Within PET-OMat-S (machine-learned potential), tetragonal Al₃Mn₄Ta (No. 123) is found to have an energy of formation of -0.3 eV per atom.

monoclinic Co₃Ni₄Pt (No. 10) was studied in DFT-r2SCAN (remark: doubtful: it includes the strain energy of another functional's geometry), where its energy of formation equals 0.0 eV per atom.

tetragonal Ag₄Al₃Ca₂Mg (No. 115) was studied in PET-MAD-S 1.6 (machine-learned potential), where its energy of formation equals -0.2 eV per atom.

Within PBEsol+D3(BJ), cubic O₂Pb (No. 225) is found to have an energy of formation of -0.9 eV per atom. Measurements on O2Pb (tetragonal, P42/mnm) find a formation enthalpy of -277.4 kJ/mol (298 K).

rhombohedral AsAu₃H₃La₃Sb₂ (No. 146) was studied in DFT-HSE06 (remark: doubtful: it includes the strain energy of another functional's geometry), where its energy of formation equals -0.9 eV per atom.

A two-dimensional structure of SSeSn₂ was studied in DFT (LDA), where its energy of formation equals -0.3 eV per atom.

tetragonal AgCu₂PSe₄ (No. 111) was studied in DFT-PBEsol, where its energy of formation equals 0.1 eV per atom.

monoclinic Cu₃PtRuTa (No. 8) (Cm ordered phase, 42% dissimilar pairs) was studied in DFT-r2SCAN, where its energy of formation equals -0.1 eV per atom.